Simulation summary

Within rev-vdW-DF2, the band of the Ge-B stretch of BH2 bonded to Ge and Si (mixed with the twist of BH2 bonded to Ge and Si; one mode per cell) at the reacting site after the step BH3(g) + H* → BH2* + H2(g) (at a surface Ge atom next to Si) on H-passivated Si(001)-2×1 (2.4 nm² cell) (remark: not checked against measurements; the product may have lower forms) is found to have an absolute IR intensity A per cell (E-field perpendicular to the surface) of 0.1 km/mol.
An ordered monolayer of the sulfonic acid C10H5F17O3S (R-SO3H → RSO3* + ½ H2, R = 1H,1H,2H,2H-perfluorodecyl) on bare Ru(0001) (3.17 molecules per nm², 2 per cell) was studied in optB88-vdW on rev-vdW-DF2 geometries (remark: not checked against measurements), where its energy change per molecule on reaction of the gas with the uncoated surface (negative if energy is released) equals -2.99 eV.
Within HSE06 on r2SCAN geometries, an O atom (bonded to 3 Ga; 2.67 Å from the defect) at interstitial H (charge -1; as a hydroxyl; nearest metals Ga at 2.4 Å, Ga at 2.5 Å, Ga at 2.8 Å, Ga at 3.0 Å and Ga at 3.2 Å) in amorphous Ga-Zn oxide (Ga:Zn = 5:1) (remark: such values missed their lab check; a learned potential made the glass; metals trap two of the electrons; includes a lasting rearrangement of the glass) is found to have a ¹⁷O QCC (C_Q) of 5.23 MHz.
Within RPBE//rev-vdW-DF2, NiI2 adsorbed on the (010) surface of NiSi with mixed Ni/Si termination (lattice parameters b < a < c) (remark: the same calculation in rev-vdW-DF2 missed its lab check) is found to have an energy of adsorption (negative = exothermic) of -3.00 eV and an E_form (ref. Ni(s), HI(g), H2(g)) of -2.60 eV.
Within DD-PBE0 on HSE06 geometries, a pair made of a Ti-on-Hf substitution and a F-on-O substitution (Ti_Hf–F_O) in HfZrO4 (Pc, #7) (polar orthorhombic phase, Hf and Zr in alternate (001) planes, charge +2, spin 1/2, on the O site with 1 Hf and 2 Zr at a mean 2.11 Å, about C1 symmetry, nucleus: O with 2 Hf at 2.02 to 2.20 Å and 1 Zr at 2.15 Å, 4.99 Å from the atom with the most spin) is found to have a ¹⁷O isotropic hyperfine coupling constant of -2.77 MHz, an A_dip(¹⁷O) (A∥ = A_iso + 2A_dip) of -2.99 MHz, a CQ(¹⁷O) of 1.65 MHz and an atomic spin population (Voronoi partitioning) of 0.017 electrons.
Within HSE06 on r2SCAN geometries, an O atom (bonded to 2 In and 2 Ga at 1.89 to 2.44 Å) in amorphous oxide with a metal composition of In:Ga:Zn = 3:1:1 (defect-free, quenched sample 8) (remark: such values missed their lab check; a learned potential made the glass) is found to have a ¹⁷O QCC (C_Q) of -3.28 MHz.
Within r2SCAN-D4/SMD//B3LYP-D4, the aqueous Zr(OH)3-OZr(OH)3 + F⁻ reaction (Zr–O cleavage, ZrO2 cluster model) (4 further explicit waters, etchant at 1 mol/L, a path on which the metal first binds the new group) (remark: this method missed its lab check; the change with temperature is unreliable; the metal has fewer neighbors than in many solids, so may react far more easily than its film; the metal may hold too few waters; ωB97M-V's barriers on metals are below measured ones; forms with a further bridge, which can be much lower, were left out) is found to have a log₁₀(k_TST/s⁻¹) per bond (80 °C, [etchant] = 1 M) of 6.1.
Within r²SCAN, an O atom (bonded to 3 In; 3.49 Å from the defect) at interstitial H (charge -1; as H on metal; nearest metals In at 1.9 Å, In at 2.8 Å, In at 2.8 Å, In at 3.1 Å and In at 3.5 Å) in In2O3 (amorphous) (remark: such values missed their lab check; a learned potential made the glass; usually not the lowest form at this charge) is found to have a ¹⁷O QCC (C_Q) of 5.47 MHz and an electric-field-gradient (EFG) asymmetry η of 0.30.